Computed values

| formula | symmetry | method | calculated smallest valence-to-conduction band separation at the same k-point [eV] |
|---|---|---|---|
| MnK₂Br₂Cl₂ | Immm | HSE06 | 4.95 |